First-principles data

Within DFT (r2SCAN), Mg5Pt4In (space group P4/mmm) is found to have an interband part of Im ε(ω) at a photon energy of 0.5 eV of 84, an interband part of Im ε(ω) at a photon energy of 0.75 eV of 62, an interband part of Im ε(ω) at a photon energy of 1 eV of 41, an interband part of Im ε(ω) at a photon energy of 1.25 eV of 31, an interband part of Im ε(ω) at a photon energy of 1.5 eV of 25 and an interband part of Im ε(ω) at a photon energy of 2 eV of 17.
Within DFT (r2SCAN), NiRhZn2 (space group P4/mmm) is found to have an interband part of Im ε(ω) at a photon energy of 3 eV of 9.0 and an interband part of Im ε(ω) at a photon energy of 5 eV of 11.
Within DFT (r2SCAN), orthorhombic Ca2Rh2CuSi3 (calcium rhodium copper silicide) (space group No. 38) is found to have an interband part of Im ε(ω) at a photon energy of 3 eV of 8.8 and an interband part of Im ε(ω) at a photon energy of 5 eV of 6.0.
rhombohedral Ca2Pt3Ge (calcium platinum germanide) (space group No. 166) was studied in DFT (r2SCAN), where its interband part of Im ε(ω) at a photon energy of 3 eV equals 7.8 and its interband part of Im ε(ω) at a photon energy of 5 eV equals 5.3.
tetragonal ordered SrPt2Ga0.5Al1.5 (space group No. 115) was studied in DFT (r2SCAN), where its interband part of Im ε(ω) at a photon energy of 3 eV equals 5.8 and its interband part of Im ε(ω) at a photon energy of 5 eV equals 4.6.
Within DFT (r2SCAN), orthorhombic Mg3Ni6Si5 (magnesium nickel silicide) (space group No. 59) is found to have an interband part of Im ε(ω) at a photon energy of 0.5 eV of 106, an interband part of Im ε(ω) at a photon energy of 0.75 eV of 45, an interband part of Im ε(ω) at a photon energy of 1 eV of 33, an interband part of Im ε(ω) at a photon energy of 1.25 eV of 22, an interband part of Im ε(ω) at a photon energy of 1.5 eV of 16 and an interband part of Im ε(ω) at a photon energy of 2 eV of 14.
Within DFT (r2SCAN), hexagonal ScMgAu2Si2 (scandium magnesium gold silicide) (space group No. 187) is found to have an interband part of Im ε(ω) at a photon energy of 0.5 eV of 25, an interband part of Im ε(ω) at a photon energy of 0.75 eV of 21, an interband part of Im ε(ω) at a photon energy of 1 eV of 10, an interband part of Im ε(ω) at a photon energy of 1.25 eV of 8.4, an interband part of Im ε(ω) at a photon energy of 1.5 eV of 12 and an interband part of Im ε(ω) at a photon energy of 2 eV of 19.
hexagonal YPdPtAl intermetallic (space group No. 187) was studied in DFT (r2SCAN), where its interband part of Im ε(ω) at a photon energy of 0.5 eV equals 97, its interband part of Im ε(ω) at a photon energy of 0.75 eV equals 52, its interband part of Im ε(ω) at a photon energy of 1 eV equals 31, its interband part of Im ε(ω) at a photon energy of 1.25 eV equals 19, its interband part of Im ε(ω) at a photon energy of 1.5 eV equals 14 and its interband part of Im ε(ω) at a photon energy of 2 eV equals 8.0.